DFT results

Task: estimate the HSE06 result for cubic barium strontium silicide BaSrSi₄ [F-43m] (with the lattice vectors of BaSrAl₄).
Answer: theoretical E_gap 0.6 eV

Task: estimate the RPA@r2SCAN result for rhombohedral aluminum tin sulfide AlSnS₂ [R-3m].
Answer: heat of formation -1.0 eV per atom

Q: What does HSE06+D3(BJ) give for trigonal zirconium tin selenide ZrSn₂Se₆ [P-3m1]?
A: The B0 is 41 GPa.

Q: What does SevenNet-l3i5 (machine-learned potential) give for orthorhombic Y₃PS₂ [Immm]?
A: The heat of formation is -2.0 eV per atom.

Q: What does HSE06 give for orthorhombic ZnHgSSe [Pmm2]?
A: The theoretical lowest direct bandgap is 1.058 eV.

Task: estimate the rVV10 result for trigonal HgGeS [P3m1] (ε_biax = +2.4% in the (0001) plane).
Answer: energy relative to the unstrained structure 3.248 meV/atom and mean biaxial stress (tension positive) 0.713 GPa

Task: estimate the r²SCAN result for tetragonal Zr-Al-Ga compound ZrAl₂Ga [I4/mmm].
Answer: elastic stiffness c13 43.91 GPa, elastic stiffness c33 216.0 GPa, elastic stiffness c44 90.80 GPa, polycrystalline Poisson's ratio ν (Hill average) 0.190, isotropic aggregate VP 6.648 km s⁻¹ and polycrystalline shear wave velocity 4.111 km s⁻¹

Q: What does HSE06 give for AgGaCl3Br [P1]?
A: The theoretical lowest direct bandgap is 4.641 eV.

Q: What does WC give for tetragonal In₄SbAsBi₂ [I-4]?
A: The average volume per atom is 35 A^3/atom.

Task: estimate the MS-PBEl result for orthorhombic Sc-Ni-Zn compound Sc₂Ni₂Zn [Immm].
Answer: theoretical E_gap 0.0 eV

Task: estimate the LDA result for tetragonal KCl₂F [P4/mmm].
Answer: static dielectric constant ε0 19

Q: What does r²SCAN give for orthorhombic Ca₂SrSSe₂ [Immm] (ε_biax = -1.2% in the (001) plane)?
A: The lattice parameter along the a axis is 4.169 Å, the b is 5.901 Å, the unit-cell edge length c is 12.77 Å, the theoretical density is 3.782 g/cm3, the average nearest-neighbour interatomic distance is 2.940 Å and the distance from sulfur to the closest atom in its first coordination shell is 2.925 Å.

Task: estimate the MACE-MPA-0 (machine-learned potential) result for rhombohedral Sc₂PC [R-3m].
Answer: Hill-averaged shear modulus GH 67.47 GPa, modulus of elasticity (Hill average) 172.6 GPa, elastic stiffness c11 185.9 GPa, elastic stiffness c12 75.42 GPa, elastic stiffness c13 109.7 GPa and elastic stiffness c33 233.7 GPa

Q: What does r2SCAN+D4 give for InAl4P5 [R3m] (remark: doubtful: it includes the strain energy of another functional's geometry)?
A: The heat of formation is -0.6 eV per atom.

Q: What does GGA-PBEsol give for orthorhombic W-Ni compound WNi₂ [Immm] (ε_biax = -1% in the (001) plane)?
A: The average volume per atom is 12 A^3/atom.

Q: What does LDA give for trigonal Zn₂Mg₂SSe₃ [P3m1]?
A: The theoretical lowest direct bandgap is 1.341 eV.